[r2SCAN+rVV10//rev-vdW-DF2] reaction Co(CH2CHCH2)(CO)3(g) + 2 SiH3N(CH3)2(g) → CoSi2(s) + CH3CHCH2(g) + 2 HN(CH3)2(g) + 3 CO(g) + 3/2 H2(g) (remark: this method missed its lab check, putting depositions too far uphill): electronic energy of reaction = 0.85 eV, reaction free energy ΔG(T = 200 °C, p_i = 1 bar for each gas) = -1.99 eV, reaction free energy ΔG(T = 300 °C, p_i = 1 bar for each gas) = -2.57 eV, reaction free energy ΔG(T = 400 °C, p_i = 1 bar for each gas) = -3.14 eV
[scalar-relativistic PBE0] an isolated pair of neutral Ba and Hf atoms, lowest electronic state found, relative to the separate atoms (remark: not checked against measurements): potential energy of interaction with the atoms 0.4 Å apart = 8512.1 eV, potential energy of interaction with the atoms 0.45 Å apart = 5871.5 eV, potential energy of interaction with the atoms 0.5 Å apart = 4187.8 eV, potential energy of interaction with the atoms 0.6 Å apart = 2283.9 eV, potential energy of interaction with the atoms 0.7 Å apart = 1304.1 eV, potential energy of interaction with the atoms 0.8 Å apart = 773.9 eV
[rev-vdW-DF2] α-cristobalite SiO2(101) with 4.9 single silanols per nm², band of the C-C stretch of CH bonded to two C and Hf (the higher in wavenumber of 2 such; 2 modes per cell) at the reacting site before the step O-Hf(C5H5)(NMe2)2* → O-HfH(C5H5)(NMe2)* + MeN=CH2 (earlier: HfCp(NMe2)3 binds at O-H and loses NMe2 as HNMe2), 1.6 nm² cell (remark: such values missed their lab check in r2SCAN+rVV10): harmonic band position averaged over modes with intensities as weights = 1364 cm-1
[HSE06] N on O's site in amorphous In-Ga-Zn oxide (In:Ga:Zn = 1:4:1), mean over 3 sites with 2 Ga + 1 Zn around the defect's anion, Fermi level at the conduction band minimum, against ½N2 and ½O2 (remark: a learned potential made the glass; not checked against measurements, and a related check on crystals missed; a single hole may be bound too weakly): defect formation energy E^f[X^q] for q = 0 = 4.59 eV